Simulation summary

AgCuAl₄ (P4/mcc), on the lattice of IrCuAl4; HSE06; average DOS within approximately ±0.4 eV of the Fermi level: 0.301 states/eV per atom
nickel disulphide (Pa3̄), on the lattice of AgS2; PBEsol; average DOS within approximately ±0.4 eV of the Fermi level: 0.797 states/eV per atom; spin polarization P close to the Fermi level: -21.33 %; maximum local spin moment: 0.768 Bohr magnetons [measured: unstrained NiS2 (phase not stated): ordered moment = 1.17 μB (for Ni, composite of two coexisting orderings, below weak-ferromagnetic Curie point, non-unique structure model, neutron diffraction)]
rutile vanadium(IV) oxide (P4₂/mnm); GAM; average DOS within approximately ±0.4 eV of the Fermi level: 0.581 states/eV per atom; spin polarization P close to the Fermi level: 99.43 %; maximum local spin moment: 1.196 Bohr magnetons
V3In (P4/mmm); LDA; average DOS within approximately ±0.4 eV of the Fermi level: 0.775 states/eV per atom
ordered PbGe₀.₅Sn₀.₅ (R3̄m); BEEF-vdW; average DOS within approximately ±0.4 eV of the Fermi level: 0.288 states/eV per atom
Hf₄AsPTe₄ (C2/m); rVV10; average DOS within approximately ±0.4 eV of the Fermi level: 0.354 states/eV per atom; G_Hill: 27.03 GPa; Hill Young's modulus EH: 67.32 GPa; highest zone-center phonon frequency of the computed cell: 324.3 cm⁻¹; excess enthalpy over a mechanical mixture of R3̄m Hf₂PTe₂ and R3̄m Hf₂AsTe₂: 0.804 meV/atom; Voigt-Reuss-Hill Poisson ratio ν_VRH: 0.245
ordered Sn₀.₂Ge₀.₈ (C2/m); LDA; average DOS within approximately ±0.4 eV of the Fermi level: 0.074 states/eV per atom
B1 cadmium monoxide; optB88-vdW; average DOS within approximately ±0.4 eV of the Fermi level: 0.341 states/eV per atom